Simulation summary

When triclinic Pu2BrCl8 in P-1, triclinic is calculated with r²SCAN+rVV10, the electron effective mass along the b axis is 5.7 m_e and the electron effective mass at 8° from the normal to the bc plane is 49 m_e. We ran r2SCAN on layered alpha-LiAlO2 and found that its effective mass of electrons in the (001) plane is 0.47 m_e and its effective mass of electrons along the crystallographic c axis is 0.72 m_e. We ran r2SCAN on BiCdVO5 in Pna21 and found that its effective mass of electrons along the crystallographic c axis is 2.1 m_e, its electron effective mass along the b axis is 2.8 m_e and its effective mass of electrons along the crystallographic a axis is 4.3 m_e. When Ca2SnGeN4 in Pmn21 is calculated with r2SCAN, the effective mass of electrons along the crystallographic a axis is 0.15 m_e, the effective mass of electrons along the crystallographic c axis is 0.29 m_e and the electron effective mass along the b axis is 0.32 m_e. When Sr3CrSn2O9 in C2/m is calculated with r²SCAN+U, the electron effective mass along the b axis is 1.1 m_e and the electron m* at 2° relative to the a–b plane normal is 40 m_e. When monoclinic lithium lead mercury fluoride Li2PbHgF8 in C2/m, monoclinic is calculated with r2SCAN, the effective mass of electrons along the crystallographic a axis is 0.56 m_e, the me* (⊥ ab) is 0.92 m_e and the electron effective mass along the b axis is 1.2 m_e. We ran r²SCAN+U on CoTiF6 in C2/m and found that its electron effective mass along the b axis is 6.6 m_e and its electron m* at 10° relative to the a–b plane normal is 24 m_e. When tetragonal cesium tantalum oxide Cs8Ta6O19 in I4/m, tetragonal is calculated with r2SCAN, the effective mass of electrons in the (001) plane is 0.81 m_e and the effective mass of electrons along the crystallographic c axis is 0.74 m_e. We ran r²SCAN+rVV10 on monoclinic ScSbS3 in P2_1/m, monoclinic and found that its electron effective mass along the b axis is 0.37 m_e, its electron effective mass in a direction tilted 7 degrees from the a axis is 1.4 m_e and its electron m* at 7° relative to the a–b plane normal is 3.4 m_e. We ran r²SCAN+rVV10 on monoclinic C9H12O3S in P2_1, monoclinic and found that its effective mass mn* for electrons 2° away from [101] is 2.1 m_e, its electron effective mass along the b axis is 2.2 m_e and its effective mass mn* for electrons 21° away from [10−1] is 3.6 m_e. We ran r2SCAN on Ba3Cr2S6 in R-3c and found that its effective mass of electrons in the (001) plane is 3.6 m_e and its effective mass of electrons along the crystallographic c axis is 1.1 m_e. We ran r²SCAN+rVV10 on monoclinic C6H14N2 in P2_1/c, monoclinic and found that its electron m* at 14° relative to the a–b plane normal is 0.83 m_e, its electron effective mass along the b axis is 1.5 m_e and its electron effective mass in a direction tilted 14 degrees from the a axis is 1.9 m_e. We ran r²SCAN+rVV10 on monoclinic C17H10F5FeNO in P2_1, monoclinic and found that its electron effective mass along the b axis is 1.9 m_e. We ran r2SCAN on Tl2MgO4 in Imma and found that its effective mass of electrons along the crystallographic c axis is 0.15 m_e, its electron effective mass along the b axis is 0.17 m_e and its effective mass of electrons along the crystallographic a axis is 0.18 m_e. When orthorhombic bismuth indium telluride BiInTe in Pnma, orthorhombic is calculated with r²SCAN+rVV10, the effective mass of electrons along the crystallographic a axis is 0.13 m_e, the electron effective mass along the b axis is 0.53 m_e and the effective mass of electrons along the crystallographic c axis is 0.69 m_e. We ran r2SCAN on orthorhombic Sm2SiO4Te in Pbcm, orthorhombic and found that its effective mass of electrons along the crystallographic c axis is 0.55 m_e, its electron effective mass along the b axis is 0.63 m_e and its effective mass of electrons along the crystallographic a axis is 7.4 m_e. We ran r²SCAN+U on trigonal lithium magnesium molybdenum fluoride LiMgMoF6 in P-31c, trigonal and found that its effective mass of electrons in the (001) plane is 33 m_e. We ran r2SCAN on monoclinic Na2Y2O(BO3)2 in P2_1/c, monoclinic and found that its electron effective mass along the b axis is 0.63 m_e, its me* (⊥ ab) is 0.65 m_e and its effective mass of electrons along the crystallographic a axis is 0.70 m_e. We ran r2SCAN on monoclinic copper platinum oxide Cu4PtO5 in P2/m, monoclinic and found that its electron effective mass along the b axis is 1.3 m_e, its electron effective mass in a direction tilted 21 degrees from the a axis is 8.6 m_e and its effective mass mn* for electrons 9° away from [101] is 14 m_e. When monoclinic Cs4AuIBr2 in P2/m, monoclinic is calculated with r²SCAN+rVV10, the electron effective mass along the b axis is 0.60 m_e, the effective mass of electrons in the [101] direction is 0.63 m_e and the effective mass of electrons in the [10−1] direction is 2.3 m_e. When (CH3NH3)2NaRuCl6 in C2/m is calculated with r²SCAN+rVV10, the electron effective mass along the b axis is 3.1 m_e and the effective mass of electrons along the crystallographic c axis is 22 m_e. We ran r²SCAN+rVV10 on triclinic C2O3F6 in P-1, triclinic and found that its electron effective mass in a direction tilted 7 degrees from the a axis is 3.4 m_e and its electron effective mass me* at 11° from c is 17 m_e. When C7H8N2 in I-4 is calculated with r²SCAN+rVV10, the effective mass of electrons in the (001) plane is 5.6 m_e and the effective mass of electrons along the crystallographic c axis is 12 m_e. We ran r²SCAN+rVV10 on monoclinic rubidium lead uranium telluride Rb2PbUTe4 in P2/m, monoclinic and found that its electron effective mass along the b axis is 2.5 m_e and its effective mass of electrons in the [10−1] direction is 9.7 m_e. We ran r2SCAN on orthorhombic CaTe2O5 in Pbcn, orthorhombic and found that its effective mass of electrons along the crystallographic c axis is 0.71 m_e, its electron effective mass along the b axis is 1.1 m_e and its effective mass of electrons along the crystallographic a axis is 1.8 m_e. When orthorhombic KB5O6(OH)4·2H2O in Aea2, orthorhombic is calculated with r²SCAN+rVV10, the effective mass of electrons along the crystallographic c axis is 0.57 m_e, the electron effective mass along the b axis is 0.57 m_e and the effective mass of electrons along the crystallographic a axis is 0.66 m_e. When trigonal sodium strontium vanadium fluoride NaSrVF6 in P312, trigonal is calculated with r²SCAN+U, the effective mass of electrons along the crystallographic c axis is 26 m_e. We ran r²SCAN+rVV10 on C13H9ClOS in P21 and found that its electron effective mass along the b axis is 2.3 m_e, its effective mass mn* for electrons 21° away from [101] is 2.7 m_e and its electron effective mass in a direction tilted 34 degrees from the a axis is 4.5 m_e. When orthorhombic zinc cobalt iron oxide Zn3Co2Fe12O24 in Imm2, orthorhombic is calculated with r²SCAN+U, the effective mass of electrons along the crystallographic a axis is 2.9 m_e. When orthorhombic Sn2Se3S in Pmn2_1, orthorhombic is calculated with r²SCAN+rVV10, the effective mass of electrons along the crystallographic a axis is 0.32 m_e, the electron effective mass along the b axis is 0.33 m_e and the effective mass of electrons along the crystallographic c axis is 0.44 m_e. We ran r²SCAN+U on triclinic cobalt vanadium oxide CoV3O8 in P1, triclinic and found that its effective mass mn* for electrons 12° away from [110] is 7.7 m_e, its effective mass mn* for electrons 10° away from [1−11] is 15 m_e and its effective mass mn* for electrons 14° away from [1−1−1] is 32 m_e. We ran r²SCAN+U on rhombohedral calcium manganese tin oxide CaMn2SnO6 in R3, rhombohedral and found that its effective mass of electrons in the (001) plane is 2.4 m_e and its effective mass of electrons along the crystallographic c axis is 1.5 m_e.